Relaxed structures from a DFT study of a Ga vacancy near the interface of Al2O3 on As-terminated In0.5Ga0.5As(001)

They can include metastable forms and reference structures, such as a clean host or a free molecule. Learned potentials proposed many of the starting structures, and made any amorphous part.

A periodic cell (Al58As56Ga23H4In24O81, charge -1), relaxed in r2SCAN:
246
Lattice="11.849 0 0 0 11.7451 0 -0.5169 -0.4714 31.2563" pbc="T T T"
As 0.926 0.729 0.222
As 7.944 2.065 0.245
As 4.135 4.694 0.188
As 8.121 7.726 0.261
As 10.639 4.815 0.403
H 5.243 5.716 0.386
As 0.665 6.486 0.503
As 3.476 9.359 0.641
As 9.602 9.692 0.653
In 11.791 2.74 1.583
In 5.795 8.706 1.574
Ga 2.64 11.465 1.629
In 5.727 2.925 1.7
Ga 8.523 -0.005 1.774
Ga 2.621 5.69 1.901
Ga 9.002 5.922 1.872
In 11.684 8.594 1.906
As 4.112 1.3 3.01
As 10.077 1.381 3.137
As 7.385 4.413 3.13
As 4.186 7.159 3.175
As 7.246 10.166 3.232
As 1.408 4.106 3.308
As 1.38 10.117 3.308
As 10.123 7.268 3.533
Ga 8.673 2.813 4.627
Ga 2.837 2.695 4.701
In 5.717 5.711 4.731
Ga 2.828 8.642 4.692
In 5.609 11.628 4.691
In 11.633 11.654 4.721
In 11.728 5.643 4.815
Ga 8.667 8.765 4.811
As 7.28 1.363 6.107
As 1.566 1.186 6.163
As 4.183 4.179 6.178
As 10.043 4.202 6.185
As 1.45 7.196 6.184
As 7.261 7.255 6.19
As 3.978 10.23 6.169
As 10.078 10.177 6.231
Ga 8.67 -0.088 7.598
In -0.081 2.694 7.607
Ga 2.799 5.693 7.598
Ga 8.672 5.75 7.658
In -0.087 8.735 7.734
In 5.625 8.776 7.664
In 5.687 2.696 7.765
As 3.959 1.17 8.974
As 1.635 10.263 8.954
As 10.095 1.302 9.072
As 1.439 4.246 9.082
As 7.325 4.265 9.099
As 4.106 7.183 9.084
As 10.056 7.226 9.078
As 7.302 10.209 9.091
In 5.672 -0.038 10.55
Ga 2.886 2.75 10.511
Ga 8.742 2.802 10.527
In 11.628 5.696 10.536
Ga 2.665 8.667 10.515
In -0.094 11.51 10.477
In 5.702 5.738 10.576
Ga 8.684 8.721 10.558
As 1.394 1.371 11.959
As 7.367 1.389 12.01
As 10.084 4.203 12.05
As 1.365 7.149 12.016
As 7.305 7.229 12.005
As 4.175 10.051 11.96
As 10.096 10.178 12.02
As 4.127 4.253 12.073
Ga 2.792 -0.162 13.285
Ga 8.661 5.712 13.402
Ga 8.771 -0.023 13.466
In 5.805 2.841 13.542
Ga 2.672 5.668 13.499
In -0.193 8.65 13.495
In -0.144 2.766 13.581
In 5.737 8.658 13.574
As 4.142 1.244 14.78
As 1.432 10.242 14.817
As 4.01 7.122 14.944
As 9.97 7.14 14.876
As 7.426 10.262 14.88
As 10.138 1.336 15.14
As 1.392 4.228 15.149
As 7.324 4.416 15.057
In 5.634 -0.21 16.345
Ga 8.788 8.78 16.318
Ga 2.85 8.86 16.285
Ga 2.791 2.507 16.412
Ga 8.709 2.924 16.451
In 11.531 5.779 16.474
In -0.084 -0.241 16.612
In 5.526 5.721 16.575
As 0.754 7.969 17.512
As 6.586 7.977 17.518
H 8.424 0.323 17.73
As 2.124 0.578 17.799
As 7.321 1.365 17.752
As 4.563 3.506 17.774
As 10.644 9.46 17.938
As 4.68 9.616 17.878
As 9.984 4.518 18.247
H 1.071 7.664 18.964
Al 3 3.969 19.434
O 9.607 -0.23 19.744
O 1.401 4.683 19.75
O 6.882 5.902 19.828
Al -0.173 3.765 19.857
Al 6.921 7.853 19.905
O -0.004 1.977 19.968
Al 8.638 5.717 19.97
Al 1.573 1.073 20.084
Al 7.469 1.755 20.171
O 6.944 9.622 20.193
O 4.514 0.382 20.321
O 8.775 7.492 20.403
Al 10.403 1.064 20.498
O 9.134 2.345 20.524
Al 8.33 10.681 20.514
O 3.818 5.18 20.558
Al 5.616 10.834 20.591
Al 4.506 2.004 20.731
O 2.735 2.523 20.669
O 6.117 2.817 20.702
O 7.122 0.181 20.934
Al 5.476 5.757 20.874
Al 2.128 5.859 21.036
O 5.455 7.524 21.085
O 1.141 -0.097 21.292
O 2.633 7.537 21.402
O 11.146 3.88 21.59
O 8.744 4.97 21.605
O 0.384 6.408 21.597
Al 9.849 8.259 21.653
O -0.303 8.911 21.841
O 9.132 9.885 21.879
Al 9.338 3.335 22.017
Al 4.146 8.333 22.001
O 4.734 10.051 22
O 10.5 0.751 22.28
O 6.242 5.144 22.406
Al 1.083 7.871 22.384
Al 0.655 10.419 22.372
O 4.424 2.678 22.485
Al 6.187 3.341 22.456
O 1.988 4.78 22.497
Al 0.187 5.004 22.625
O 7.803 2.567 22.654
Al 2.714 3.206 22.71
Al 7.929 5.913 22.917
O 9.295 7.176 22.986
O 1.937 9.414 23.031
Al 9.741 10.868 23.214
Al 11.418 1.857 23.333
O 1.243 2.436 23.296
Al 4.799 10.991 23.563
O 5.895 0.758 23.742
O 10.108 3.012 23.677
O 4.107 7.73 23.708
O 11.412 10.739 23.821
O 8.475 0.035 24.01
Al 7.475 1.493 24.017
O 3.537 0.527 24.105
O 1.238 7.312 24.082
O 7.096 7.077 24.218
O 6.118 3.161 24.309
O -0.403 5.184 24.313
Al 4.638 1.955 24.424
O 8.317 4.869 24.384
O 6.139 10.019 24.359
O 9.063 9.449 24.527
O 3.227 3.305 24.603
Al 8.817 7.728 24.62
Al 2.588 8.579 24.557
Al 5.399 7.193 24.773
O 3.774 9.979 24.839
Al 9.962 4.306 24.902
O -0.021 1.405 25.008
Al 7.719 10.456 24.954
Al 6.684 4.632 25.104
Al 1.535 2.4 25.198
O 5.122 5.488 25.259
Al 0.825 6.092 25.311
Al -0.125 -0.28 25.4
Al 3.026 -0.288 25.662
O 7.898 1.669 25.811
Al 3.607 4.619 25.797
O 2.483 5.906 25.928
O 1.364 10.743 25.928
O 9.577 6.972 25.955
Al 5.324 9.856 25.98
O 0.983 3.692 26.229
O 2.463 1.309 26.274
O 4.943 1.977 26.254
O 5.333 8.097 26.305
O 2.249 8.441 26.317
O 9.863 3.461 26.449
O 10.323 0.044 26.482
Al 9.528 1.671 26.604
O 7.115 10.257 26.589
Al 6.556 2.331 26.77
O 6.824 4.094 26.75
O 0.305 6.717 26.891
O 4.42 11.117 26.87
Al 10.595 7.549 27.241
O 11.154 9.251 27.261
Al 1.15 9.558 27.339
O 3.513 3.859 27.441
Al 3.502 2.039 27.532
Al 2.15 6.98 27.472
Al 1.109 3.663 27.968
Al 5.212 7.621 28.039
Al 10.632 10.823 27.991
O 3.843 6.526 28.237
Al 9.698 3.708 28.311
Al 6.763 4.853 28.343
Al 7.697 10.017 28.254
O 9.383 1.933 28.373
O 6.9 2.021 28.433
O 6.597 6.588 28.414
O 8.418 8.464 28.364
O 0.475 11.132 28.365
O 1.856 2.134 28.608
Al 4.753 11.218 28.639
O 11.361 4.103 28.68
O 1.686 5.303 28.687
O 1.78 8.445 28.657
O 9.053 11.115 28.716
O 8.471 4.917 28.755
O 10.354 6.756 28.832
O 4.707 9.159 28.772
O 4.458 1.339 28.892
Al 3.626 4.892 28.971
O 6.549 11.168 29.005
Al 8.451 6.862 29.101
Al 8.001 0.805 29.215
O 5.43 4.101 29.204
O 2.979 11.037 29.177
Al 1.555 0.461 29.352
Al -0.08 5.728 29.36
Al 3.066 9.273 29.589
Al 5.667 2.359 29.71
H 9.505 9.433 30.479

A periodic cell (Al58As56Ga23H4In24O81, net moment 1 μB), relaxed in r2SCAN:
246
Lattice="11.849 0 0 0 11.7451 0 -0.5169 -0.4714 31.2563" pbc="T T T"
As 0.924 0.715 0.226
As 4.13 4.686 0.195
As 7.939 2.053 0.251
As 8.114 7.716 0.266
As 10.623 4.807 0.408
H 5.235 5.711 0.401
As 0.654 6.471 0.5
As 3.477 9.361 0.653
As 9.585 9.685 0.665
In 11.777 2.726 1.574
In 5.802 8.705 1.562
Ga 2.635 11.466 1.646
In 5.719 2.918 1.692
Ga 8.5 -0.013 1.778
Ga 2.607 5.676 1.896
Ga 8.995 5.916 1.88
In 11.683 8.588 1.89
As 4.102 1.299 3.023
As 10.057 1.379 3.136
As 7.371 4.407 3.13
As 4.165 7.163 3.163
As 7.217 10.167 3.25
As 1.392 4.091 3.305
As 1.367 10.112 3.31
As 10.119 7.274 3.528
Ga 8.656 2.812 4.622
Ga 2.827 2.693 4.705
In 5.71 5.717 4.719
Ga 2.818 8.64 4.687
In 5.574 11.619 4.717
In 11.623 11.66 4.707
In 11.711 5.634 4.798
Ga 8.653 8.765 4.798
As 7.266 1.355 6.108
As 1.538 1.195 6.168
As 4.165 4.189 6.173
As 10.024 4.207 6.176
As 1.446 7.178 6.167
As 7.253 7.255 6.179
As 3.926 10.223 6.204
As 10.059 10.19 6.213
Ga 8.659 -0.086 7.6
In -0.094 2.718 7.594
Ga 2.786 5.693 7.605
Ga 8.655 5.751 7.646
In 5.631 8.78 7.645
In 11.717 8.697 7.656
In 5.672 2.692 7.752
As 3.913 1.168 8.955
As 10.071 1.338 9.056
As 1.427 4.254 9.081
As 7.306 4.269 9.089
As 4.129 7.176 9.069
As 10.039 7.228 9.077
As 1.514 10.165 9.064
As 7.29 10.219 9.083
In -0.134 -0.123 10.51
In 5.673 -0.009 10.53
Ga 2.886 2.769 10.504
Ga 8.727 2.828 10.522
In 11.626 5.708 10.532
Ga 2.765 8.63 10.544
Ga 8.675 8.736 10.548
In 5.714 5.742 10.58
As 1.406 1.41 11.975
As 7.36 1.413 12
As 10.078 4.222 12.042
As 1.359 7.17 12.003
As 7.309 7.244 12.002
As 4.193 10.083 11.959
As 10.094 10.183 12.01
As 4.13 4.263 12.065
Ga 2.791 -0.149 13.286
Ga 8.664 5.729 13.403
Ga 8.769 0.005 13.458
In 5.809 2.861 13.548
Ga 2.682 5.684 13.486
In -0.186 8.672 13.497
In -0.152 2.797 13.587
In 5.753 8.676 13.578
As 4.145 1.258 14.771
As 1.432 10.264 14.811
As 4.011 7.145 14.923
As 9.976 7.157 14.868
As 7.434 10.286 14.873
As 10.133 1.357 15.132
As 1.391 4.26 15.137
As 7.327 4.436 15.055
Ga 8.793 8.798 16.312
Ga 2.856 8.879 16.274
In 5.636 -0.184 16.351
Ga 2.798 2.536 16.395
Ga 8.709 2.944 16.459
In 11.534 5.8 16.48
In -0.085 -0.219 16.605
In 5.524 5.745 16.565
As 0.763 7.989 17.503
As 6.594 7.991 17.507
H 8.429 0.34 17.728
As 4.565 3.537 17.745
As 2.125 0.603 17.779
As 7.325 1.381 17.756
As 10.65 9.48 17.928
As 4.684 9.626 17.86
As 9.993 4.523 18.241
H 1.083 7.695 18.956
Al 3.013 3.968 19.433
O 9.61 -0.228 19.737
O 1.411 4.679 19.748
O 6.884 5.907 19.819
Al -0.163 3.763 19.857
Al 6.925 7.855 19.903
O 0.002 1.976 19.961
Al 8.64 5.72 19.969
Al 1.58 1.073 20.078
Al 7.468 1.76 20.183
O 6.947 9.627 20.186
O 4.518 0.369 20.316
O 8.779 7.496 20.397
Al 10.406 1.065 20.494
O 9.137 2.348 20.518
Al 8.336 10.682 20.512
O 2.749 2.516 20.647
O 3.826 5.176 20.557
Al 5.627 10.834 20.609
O 6.102 2.81 20.705
Al 4.502 1.981 20.763
O 7.129 0.182 20.94
Al 5.481 5.759 20.871
Al 2.134 5.856 21.037
O 5.459 7.527 21.08
O 1.15 -0.103 21.281
O 2.639 7.533 21.404
O 11.15 3.881 21.585
O 8.745 4.971 21.601
O 0.39 6.406 21.595
Al 9.854 8.258 21.654
O -0.297 8.909 21.839
O 9.136 9.884 21.875
Al 9.342 3.336 22.013
Al 4.15 8.33 22.006
O 4.742 10.047 22.008
O 10.505 0.751 22.274
O 6.245 5.143 22.402
Al 1.087 7.867 22.386
Al 0.663 10.417 22.367
O 4.418 2.67 22.497
Al 6.185 3.342 22.459
O 1.99 4.778 22.498
O 7.802 2.564 22.644
Al 0.188 5.004 22.625
Al 2.716 3.212 22.739
Al 7.931 5.912 22.919
O 9.298 7.174 22.984
O 1.943 9.41 23.032
Al 9.746 10.867 23.21
Al 11.418 1.853 23.335
O 1.246 2.43 23.303
Al 4.803 10.985 23.572
O 5.898 0.755 23.739
O 10.108 3.01 23.673
O 4.112 7.725 23.712
O 11.42 10.741 23.815
O 8.481 0.033 24.008
Al 7.479 1.49 24.012
O 3.541 0.521 24.112
O 1.241 7.307 24.086
O 7.1 7.075 24.22
O 6.121 3.158 24.309
O -0.399 5.179 24.314
Al 4.642 1.948 24.43
O 8.319 4.864 24.383
O 6.145 10.017 24.365
O 9.07 9.448 24.526
O 3.229 3.303 24.613
Al 8.821 7.726 24.62
Al 2.591 8.574 24.56
Al 5.405 7.19 24.778
O 3.778 9.973 24.845
Al 9.964 4.302 24.901
O -0.027 1.404 25.014
Al 7.727 10.455 24.957
Al 6.688 4.628 25.109
Al 1.532 2.393 25.207
O 5.127 5.485 25.264
Al 0.828 6.086 25.315
Al -0.124 -0.285 25.399
Al 3.028 -0.295 25.667
O 7.903 1.664 25.808
Al 3.613 4.617 25.804
O 2.487 5.901 25.933
O 1.364 10.738 25.932
O 9.58 6.969 25.956
Al 5.33 9.852 25.986
O 0.984 3.687 26.237
O 2.464 1.303 26.279
O 4.948 1.968 26.257
O 5.338 8.093 26.311
O 2.25 8.437 26.32
O 9.866 3.456 26.447
O 10.325 0.034 26.483
Al 9.535 1.664 26.599
O 7.121 10.256 26.593
Al 6.561 2.323 26.769
O 6.826 4.087 26.755
O 0.309 6.705 26.901
O 4.42 11.108 26.879
Al 10.6 7.543 27.241
O 11.157 9.243 27.265
Al 1.151 9.552 27.342
O 3.52 3.852 27.445
Al 3.507 2.032 27.533
Al 2.158 6.977 27.472
Al 1.109 3.651 27.976
Al 5.218 7.614 28.044
Al 10.635 10.816 27.992
O 3.846 6.52 28.243
Al 9.699 3.702 28.303
Al 6.764 4.841 28.349
Al 7.699 10.014 28.258
O 9.385 1.927 28.37
O 6.904 2.018 28.436
O 6.6 6.577 28.42
O 8.413 8.459 28.377
O 0.478 11.123 28.372
O 1.859 2.126 28.616
Al 4.757 11.211 28.646
O 11.36 4.097 28.686
O 1.691 5.29 28.695
O 1.784 8.437 28.662
O 9.058 11.109 28.723
O 8.473 4.908 28.759
O 10.353 6.751 28.833
O 4.712 9.15 28.785
O 4.459 1.332 28.897
Al 3.626 4.885 28.972
O 6.553 11.165 29.011
Al 8.45 6.852 29.095
Al 8.006 0.8 29.212
O 5.431 4.094 29.216
O 2.984 11.028 29.193
Al -0.074 5.726 29.347
Al 1.56 0.452 29.354
Al 3.07 9.263 29.592
Al 5.669 2.35 29.707
H 9.465 9.448 30.489

A periodic cell (Al58As56Ga23H4In24O81, net moment 1 μB), relaxed in r2SCAN:
246
Lattice="11.849 0 0 0 11.7451 0 -0.5169 -0.4714 31.2563" pbc="T T T"
As 0.926 0.736 0.224
As 7.958 2.069 0.245
As 4.14 4.72 0.197
As 8.122 7.732 0.265
As 10.638 4.834 0.407
H 5.248 5.742 0.39
As 0.666 6.5 0.497
As 3.48 9.372 0.647
As 9.603 9.7 0.652
In 11.795 2.755 1.572
In 5.805 8.72 1.562
Ga 2.645 11.48 1.627
In 5.73 2.942 1.675
Ga 8.53 0.006 1.77
Ga 2.619 5.71 1.897
Ga 9.004 5.936 1.877
In 11.689 8.608 1.896
As 4.116 1.319 2.996
As 10.091 1.393 3.137
As 7.384 4.422 3.121
As 4.185 7.183 3.172
As 7.252 10.177 3.23
As 1.407 4.122 3.303
As 1.383 10.131 3.307
As 10.129 7.286 3.531
Ga 8.681 2.829 4.608
In 11.649 -0.072 4.728
Ga 2.832 2.699 4.681
In 5.722 5.73 4.713
Ga 2.824 8.658 4.693
In 5.602 11.637 4.666
In 11.726 5.656 4.807
Ga 8.672 8.779 4.805
As 7.295 1.355 6.078
As 1.605 1.189 6.18
As 4.167 4.204 6.151
As 10.041 4.213 6.175
As 1.455 7.203 6.184
As 7.265 7.263 6.178
As 3.989 10.245 6.168
As 10.084 10.195 6.228
Ga 8.673 -0.08 7.596
In -0.092 2.689 7.583
Ga 2.802 5.705 7.599
Ga 8.681 5.766 7.647
In 5.742 2.766 7.664
In -0.072 8.759 7.718
In 5.622 8.768 7.652
As 1.663 10.283 8.953
As 10.097 1.303 9.064
As 1.403 4.265 9.059
As 7.335 4.286 9.107
As 4.104 7.188 9.083
As 10.068 7.243 9.066
As 7.318 10.183 9.071
As 4.131 1.341 9.154
Ga 8.743 2.797 10.518
In 11.605 5.705 10.537
Ga 2.651 8.66 10.51
In -0.107 11.495 10.468
In 5.727 -0.159 10.614
Ga 2.752 2.819 10.562
In 5.692 5.746 10.577
Ga 8.69 8.706 10.553
As 1.359 1.354 11.972
As 7.365 1.398 12.007
As 10.072 4.202 12.047
As 1.353 7.146 12.011
As 7.304 7.224 12.005
As 4.15 10.018 11.984
As 10.089 10.168 12.015
As 4.123 4.253 12.07
Ga 2.789 -0.16 13.292
Ga 8.65 5.705 13.405
Ga 8.766 -0.035 13.465
Ga 2.651 5.667 13.5
In -0.205 8.644 13.497
In -0.171 2.767 13.593
In 5.792 2.833 13.552
In 5.736 8.639 13.591
As 4.136 1.237 14.783
As 1.421 10.239 14.806
As 4.001 7.107 14.937
As 9.963 7.132 14.874
As 7.417 10.259 14.878
As 10.118 1.329 15.14
As 1.379 4.225 15.142
As 7.313 4.411 15.054
Ga 8.776 8.77 16.314
Ga 2.842 8.857 16.271
In 5.628 -0.213 16.357
Ga 2.783 2.509 16.408
Ga 8.694 2.92 16.463
In 11.522 5.774 16.479
In -0.097 -0.252 16.607
In 5.511 5.712 16.579
As 0.751 7.963 17.501
As 6.578 7.967 17.509
H 8.42 0.318 17.735
As 2.111 0.573 17.783
As 7.314 1.357 17.763
As 4.557 3.503 17.759
As 10.636 9.451 17.928
As 4.664 9.599 17.861
As 9.981 4.506 18.242
H 1.074 7.668 18.953
Al 3.005 3.961 19.436
O 9.61 -0.237 19.737
O 1.403 4.674 19.746
O 6.877 5.9 19.821
Al -0.169 3.756 19.857
Al 6.918 7.85 19.903
O -0.002 1.969 19.96
Al 8.633 5.713 19.968
Al 1.574 1.065 20.079
Al 7.467 1.751 20.188
O 6.942 9.624 20.18
O 4.524 0.367 20.309
O 8.773 7.489 20.396
Al 10.405 1.057 20.495
O 9.135 2.34 20.519
Al 8.335 10.675 20.512
O 2.742 2.507 20.647
O 3.82 5.172 20.555
Al 5.63 10.833 20.617
O 6.104 2.806 20.704
Al 4.501 1.981 20.75
O 7.131 0.174 20.95
Al 5.474 5.755 20.873
Al 2.129 5.851 21.036
O 5.455 7.523 21.082
O 1.146 -0.108 21.283
O 2.636 7.529 21.403
O 11.146 3.875 21.585
O 8.741 4.965 21.6
O 0.386 6.401 21.595
Al 9.851 8.25 21.652
O -0.301 8.904 21.84
O 9.132 9.876 21.875
Al 9.339 3.331 22.013
Al 4.145 8.328 22.006
O 4.739 10.045 22.009
O 10.503 0.746 22.276
O 6.24 5.139 22.403
Al 1.084 7.863 22.386
Al 0.659 10.412 22.369
O 4.416 2.666 22.491
Al 6.182 3.338 22.457
O 1.986 4.771 22.495
O 7.799 2.56 22.644
Al 0.185 4.999 22.624
Al 2.714 3.205 22.736
Al 7.927 5.908 22.916
O 9.296 7.168 22.983
O 1.94 9.406 23.031
Al 9.742 10.856 23.214
Al 11.415 1.849 23.336
O 1.243 2.424 23.304
Al 4.8 10.983 23.574
O 5.896 0.752 23.741
O 10.105 3.007 23.672
O 4.109 7.724 23.711
O 11.416 10.736 23.817
O 8.478 0.028 24.008
Al 7.478 1.485 24.011
O 3.538 0.519 24.112
O 1.239 7.303 24.085
O 7.098 7.072 24.217
O 6.117 3.156 24.308
O -0.402 5.176 24.312
Al 4.64 1.946 24.429
O 8.316 4.862 24.381
O 6.142 10.013 24.365
O 9.066 9.444 24.524
O 3.227 3.302 24.61
Al 8.818 7.722 24.618
Al 2.589 8.571 24.559
Al 5.402 7.189 24.776
O 3.774 9.972 24.845
Al 9.961 4.301 24.898
O -0.032 1.403 25.016
Al 7.723 10.451 24.958
Al 6.685 4.627 25.106
Al 1.529 2.392 25.207
O 5.124 5.484 25.262
Al 0.826 6.082 25.315
Al -0.127 -0.287 25.399
Al 3.026 -0.295 25.667
O 7.903 1.665 25.805
Al 3.611 4.616 25.802
O 2.486 5.901 25.932
O 1.362 10.739 25.933
O 9.578 6.966 25.954
Al 5.327 9.851 25.987
O 0.983 3.688 26.234
O 2.462 1.304 26.279
O 4.946 1.969 26.257
O 5.337 8.092 26.31
O 2.246 8.436 26.319
O 9.865 3.457 26.445
O 10.321 0.031 26.481
Al 9.536 1.663 26.595
O 7.118 10.256 26.594
Al 6.561 2.324 26.765
O 6.825 4.088 26.752
O 0.307 6.704 26.899
O 4.421 11.111 26.876
Al 10.598 7.542 27.238
O 11.155 9.242 27.262
Al 1.149 9.552 27.341
O 3.519 3.854 27.444
Al 3.506 2.033 27.533
Al 2.155 6.977 27.471
Al 1.109 3.655 27.974
Al 5.217 7.616 28.043
Al 10.632 10.814 27.99
O 3.845 6.522 28.241
Al 9.699 3.703 28.299
Al 6.764 4.842 28.346
Al 7.696 10.014 28.259
O 9.387 1.927 28.367
O 6.906 2.016 28.43
O 6.599 6.578 28.422
O 8.411 8.46 28.373
O 0.473 11.124 28.372
O 1.858 2.129 28.613
Al 4.756 11.213 28.644
O 11.36 4.099 28.684
O 1.69 5.292 28.694
O 1.782 8.438 28.661
O 9.056 11.109 28.722
O 8.472 4.908 28.758
O 10.351 6.752 28.831
O 4.711 9.153 28.78
O 4.459 1.334 28.898
Al 3.626 4.888 28.97
O 6.551 11.168 29.012
Al 8.449 6.854 29.095
Al 8.01 0.802 29.209
O 5.431 4.092 29.213
O 2.98 11.032 29.183
Al 1.557 0.456 29.349
Al -0.077 5.728 29.347
Al 3.068 9.269 29.587
Al 5.674 2.35 29.701
H 9.496 9.441 30.476

A periodic cell (Al58As56Ga23H4In24O81, charge +1), relaxed in r2SCAN:
246
Lattice="11.849 0 0 0 11.7451 0 -0.5169 -0.4714 31.2563" pbc="T T T"
As 0.934 0.711 0.247
As 4.13 4.704 0.205
As 7.939 2.052 0.25
As 8.142 7.721 0.267
As 10.619 4.811 0.414
H 5.227 5.738 0.405
As 0.644 6.479 0.487
As 3.588 9.464 0.705
As 9.598 9.699 0.666
In 11.779 2.734 1.589
In 5.909 8.761 1.55
In 5.724 2.944 1.68
Ga 2.631 11.522 1.719
Ga 8.511 0.012 1.78
Ga 2.582 5.682 1.882
Ga 9.005 5.924 1.894
In 11.682 8.594 1.897
As 4.12 1.341 3.05
As 7.369 4.43 3.128
As 4.105 7.24 3.115
As 10.06 1.402 3.155
As 1.388 4.112 3.316
As 1.347 10.132 3.329
As 7.249 10.206 3.289
As 10.118 7.292 3.541
Ga 8.656 2.841 4.63
In 11.619 -0.055 4.736
Ga 2.822 2.729 4.721
In 5.713 5.785 4.675
Ga 2.795 8.674 4.712
In 5.582 11.656 4.732
In 11.709 5.656 4.809
Ga 8.677 8.795 4.824
As 7.27 1.389 6.122
As 1.562 1.215 6.192
As 10.022 4.228 6.185
As 4.166 4.255 6.152
As 1.43 7.211 6.184
As 7.248 7.287 6.177
As 10.073 10.213 6.244
As 3.936 10.251 6.214
Ga 8.662 -0.059 7.607
In -0.099 2.739 7.599
Ga 2.789 5.737 7.606
Ga 8.657 5.781 7.642
In -0.102 8.753 7.72
In 5.623 8.799 7.658
In 5.685 2.749 7.751
As 3.913 1.211 8.926
As 1.606 10.268 8.978
As 10.082 1.346 9.065
As 1.422 4.288 9.072
As 7.316 4.309 9.094
As 4.118 7.206 9.084
As 10.039 7.257 9.069
As 7.295 10.233 9.082
In -0.112 -0.15 10.481
In 5.675 0.006 10.512
Ga 2.876 2.803 10.485
Ga 8.729 2.846 10.517
In 11.614 5.738 10.529
Ga 2.701 8.687 10.512
In 5.704 5.769 10.586
Ga 8.681 8.752 10.551
As 1.406 1.418 11.944
As 4.176 10.101 11.934
As 7.357 1.432 11.985
As 10.08 4.237 12.033
As 1.359 7.188 11.996
As 7.316 7.258 12
As 10.099 10.2 12.002
As 4.13 4.272 12.053
Ga 2.796 -0.12 13.267
Ga 8.768 0.02 13.443
Ga 8.664 5.737 13.401
In 5.808 2.875 13.541
Ga 2.674 5.695 13.464
In -0.191 8.688 13.493
In -0.153 2.805 13.564
In 5.749 8.699 13.558
As 4.15 1.27 14.759
As 1.446 10.277 14.791
As 4.011 7.151 14.894
As 9.982 7.162 14.862
As 7.433 10.301 14.858
As 7.332 4.44 15.047
As 10.134 1.369 15.114
As 1.39 4.266 15.117
Ga 2.865 8.884 16.249
In 5.63 -0.176 16.349
Ga 8.783 8.803 16.296
Ga 2.797 2.55 16.373
Ga 8.711 2.95 16.46
In 5.519 5.755 16.546
In 11.536 5.799 16.477
In -0.088 -0.211 16.585
As 0.772 7.995 17.477
As 6.598 7.99 17.498
H 8.433 0.338 17.722
As 4.56 3.547 17.722
As 2.131 0.607 17.754
As 7.328 1.379 17.752
As 4.683 9.62 17.842
As 10.653 9.486 17.9
As 9.999 4.515 18.234
H 1.099 7.719 18.932
Al 3.017 3.954 19.431
O 9.61 -0.246 19.732
O 1.413 4.664 19.748
O 6.881 5.897 19.813
Al -0.158 3.746 19.856
Al 6.923 7.843 19.9
O 0.003 1.957 19.952
Al 8.637 5.709 19.967
Al 1.58 1.054 20.066
Al 7.465 1.748 20.188
O 6.944 9.614 20.183
O 4.519 0.344 20.312
O 8.781 7.484 20.391
Al 10.407 1.048 20.489
O 9.137 2.334 20.512
Al 8.338 10.667 20.51
O 2.755 2.493 20.625
O 3.827 5.158 20.558
Al 5.633 10.82 20.625
O 6.088 2.79 20.705
Al 4.495 1.95 20.778
O 7.132 0.168 20.942
Al 5.48 5.746 20.87
Al 2.135 5.837 21.041
O 5.458 7.514 21.079
O 1.154 -0.124 21.268
O 2.639 7.514 21.41
O 11.15 3.862 21.583
O 8.744 4.956 21.596
O 0.39 6.388 21.6
Al 9.854 8.24 21.654
O -0.297 8.892 21.839
O 9.136 9.866 21.873
Al 9.341 3.32 22.009
Al 4.149 8.312 22.012
O 4.743 10.03 22.016
O 10.507 0.735 22.269
O 6.243 5.127 22.4
Al 1.087 7.85 22.392
Al 0.666 10.4 22.361
O 4.409 2.647 22.504
Al 6.179 3.326 22.459
O 1.989 4.759 22.502
O 7.797 2.548 22.637
Al 0.186 4.986 22.626
Al 2.715 3.199 22.762
Al 7.929 5.894 22.917
O 9.295 7.156 22.982
O 1.943 9.394 23.037
Al 9.747 10.846 23.209
Al 11.416 1.834 23.336
O 1.246 2.407 23.312
Al 4.801 10.965 23.58
O 5.898 0.737 23.738
O 10.106 2.993 23.669
O 4.11 7.709 23.719
O 11.422 10.726 23.812
O 8.483 0.015 24.005
Al 7.481 1.471 24.006
O 3.541 0.499 24.123
O 1.237 7.294 24.096
O 7.099 7.055 24.224
O 6.118 3.141 24.311
O -0.398 5.159 24.318
Al 4.643 1.926 24.433
O 8.317 4.846 24.382
O 6.143 10 24.374
O 9.07 9.431 24.528
O 3.227 3.284 24.623
Al 8.82 7.709 24.619
Al 2.588 8.557 24.568
Al 5.404 7.175 24.783
Al 9.962 4.284 24.897
O 3.777 9.954 24.856
O -0.038 1.386 25.019
Al 7.728 10.44 24.959
Al 6.687 4.612 25.11
Al 1.525 2.37 25.216
O 5.125 5.469 25.271
Al 0.824 6.069 25.321
Al -0.125 -0.307 25.398
Al 3.025 -0.317 25.676
O 7.909 1.647 25.803
Al 3.613 4.599 25.81
O 2.483 5.88 25.941
O 1.36 10.717 25.944
O 9.582 6.953 25.955
Al 5.33 9.836 25.994
O 0.982 3.661 26.25
O 2.46 1.281 26.288
O 4.95 1.94 26.261
O 5.342 8.076 26.321
O 2.249 8.417 26.335
O 9.867 3.439 26.445
O 10.328 0.01 26.489
Al 9.542 1.643 26.591
O 7.121 10.249 26.599
Al 6.566 2.302 26.761
O 6.824 4.067 26.756
O 0.309 6.681 26.917
O 4.41 11.078 26.9
Al 10.598 7.527 27.241
O 11.161 9.223 27.277
Al 1.152 9.53 27.355
Al 3.511 2.009 27.534
O 3.525 3.829 27.45
Al 2.161 6.953 27.477
Al 1.107 3.624 27.986
Al 5.221 7.59 28.049
Al 10.64 10.798 27.998
O 3.848 6.498 28.25
Al 9.699 3.684 28.292
Al 7.701 9.999 28.261
O 9.386 1.908 28.366
O 6.905 1.994 28.43
Al 6.763 4.814 28.352
O 6.602 6.552 28.431
O 8.408 8.442 28.375
O 0.482 11.099 28.394
O 1.862 2.101 28.63
O 11.357 4.077 28.693
O 1.694 5.263 28.702
O 1.786 8.41 28.683
O 9.062 11.091 28.731
Al 4.758 11.189 28.663
O 8.473 4.885 28.763
O 10.345 6.733 28.831
O 4.714 9.115 28.81
O 4.455 1.308 28.906
Al 3.626 4.862 28.973
O 6.554 11.145 29.024
Al 8.447 6.832 29.081
Al 8.014 0.786 29.206
O 5.43 4.069 29.225
O 2.99 10.996 29.231
Al -0.074 5.713 29.327
Al 1.569 0.43 29.367
Al 3.075 9.227 29.6
Al 5.673 2.325 29.698
H 9.48 9.456 30.49
